DFT results

CoSi2 (space group Fm-3m, #225), added C atom, Co-site kick-out, with the displaced Co kept in the cell by PBEsol + defect scattering theory (remark: not checked against measurements; less reliable, as a host atom has left its site; another form may be the real one; probably only metastable against splitting into two defects) → residual resistivity per atomic percent in the dilute limit 20.4 μΩ cm per at.%